First-principles data

formula; symmetry; case; functional; remark; result
LiScS₂; P3m1; neutral S vacancy (V_S) (site 1 of 6), periodic cell with 36 atoms; PBE+D3(BJ); doubtful: the moment doesn't fit the electron count, so bands are partly filled on this k-mesh; "M_tot per cell 1.378 μ_B; maximum spin magnetic moment on a single atom 0.325 μ_B"
GeBiSbTe₄; R3m; atomically thin sheet, 1L; optB86b-vdW; -; electron affinity (EA) 4.27 eV
GeSi₅; P2₁/m; -; DFT-PBEsol; -; ΔE_f 0.01 eV/atom
ordered Ba₀.₅Sr₀.₅F₂; R-3m; -; PET-MAD-S 1.6 (machine-learned potential); -; B_0 66 GPa